B3Ba4C9Mg2N9O15 (space group No. 146) | HSE06 hybrid DFT | electronic dielectric constant: 3.07
LuO4P (space group No. 63) | r2SCAN meta-GGA | electronic dielectric constant: 3.16 | wavenumber of the lowest optical phonon at the Γ point: 58 cm-1 | highest Γ-point phonon frequency including LO–TO splitting: 1192 cm-1
Na3O4P (space group No. 31) | r2SCAN meta-GGA | electronic dielectric constant: 2.17 | wavenumber of the lowest optical phonon at the Γ point: 80 cm-1 | highest Γ-point phonon frequency including LO–TO splitting: 1095 cm-1 | mean wavenumber of the polar vibrational modes: 263 cm-1
Sr2BC3O5N3 (space group R3) | HSE06 hybrid DFT | electronic dielectric constant: 2.81 | wavenumber of the lowest optical phonon at the Γ point: 40 cm-1 | highest Γ-point phonon frequency including LO–TO splitting: 1640 cm-1
stoiberite (Cu5O10V2) | HSE06, on the structure from r2SCAN+U | electronic dielectric constant: 4.59
O3W (space group No. 14) | r2SCAN meta-GGA | electronic dielectric constant: 5.35 | wavenumber of the lowest optical phonon at the Γ point: 57 cm-1 | highest Γ-point phonon frequency including LO–TO splitting: 1071 cm-1 | mean wavenumber of the polar vibrational modes: 197 cm-1 [lab value: O3W (phase not stated): electronic permittivity 5 (298 K, evaporated film)]
BaBiIO2 (space group No. 62) | HSE06+D3 | electronic dielectric constant: 4.57 | wavenumber of the lowest optical phonon at the Γ point: 32 cm-1 | highest Γ-point phonon frequency including LO–TO splitting: 596 cm-1
V7SbO20 (space group P1) | r2SCAN meta-GGA | electronic dielectric constant: 5.68
ordered Mg0.5Zn0.5In2GeN4 (space group No. 81) | r2SCANh | electronic dielectric constant: 6.01 | wavenumber of the lowest optical phonon at the Γ point: 103 cm-1 | highest Γ-point phonon frequency including LO–TO splitting: 742 cm-1
As2Rb2Zr (space group No. 72) | r2SCAN meta-GGA | electronic dielectric constant: 5.93 | wavenumber of the lowest optical phonon at the Γ point: 43 cm-1 | highest Γ-point phonon frequency including LO–TO splitting: 291 cm-1
CsO4Re (space group No. 146) | PBE0 | electronic dielectric constant: 2.28 | wavenumber of the lowest optical phonon at the Γ point: -9 cm-1 | highest Γ-point phonon frequency including LO–TO splitting: 1035 cm-1
HgSiO3 (space group R-3) | r2SCAN0 | electronic dielectric constant: 2.66 | wavenumber of the lowest optical phonon at the Γ point: 33 cm-1 | highest Γ-point phonon frequency including LO–TO splitting: 1168 cm-1
ordered Cd0.75Zn0.25Se (space group No. 215) | HSEsol | electronic dielectric constant: 6.28 | wavenumber of the lowest optical phonon at the Γ point: 46 cm-1 | highest Γ-point phonon frequency including LO–TO splitting: 224 cm-1
ilmenite-type LiNbO3 (space group No. 148) | HSE06 hybrid DFT | electronic dielectric constant: 3.90 | wavenumber of the lowest optical phonon at the Γ point: 170 cm-1 | highest Γ-point phonon frequency including LO–TO splitting: 842 cm-1 [lab value: LiNbO3 (R3c): electronic permittivity 4.5 (single crystal, at 1060 nm, square of refractive index at 1.06 um)]
Ca2RuC6 (space group R-3m) | HSE06 hybrid DFT | electronic dielectric constant: 5.77 | wavenumber of the lowest optical phonon at the Γ point: 66 cm-1 | highest Γ-point phonon frequency including LO–TO splitting: 1943 cm-1
BaO3Te (space group No. 160) | r2SCAN meta-GGA | electronic dielectric constant: 4.46 | wavenumber of the lowest optical phonon at the Γ point: 9 cm-1 | highest Γ-point phonon frequency including LO–TO splitting: 702 cm-1 | mean wavenumber of the polar vibrational modes: 84 cm-1